DFT results

With DFT (r2SCAN), we obtain for B6P5N (P31m) (remark: doubtful: it includes the strain energy of another functional's geometry) an energy of mixing from BN and BP in the P63mc structure of 188.7 meV/atom.